Cu$_2$GeS$_2$Te in Imm2, no. 44, As atom occupying a S lattice site, site fraction 1/10 by AK13 => calculated width of the largest electronic gap close to E$_F$ 0.432 eV, calculated E$_{LUMO}$ − E$_{HOMO}$ 0.000 eV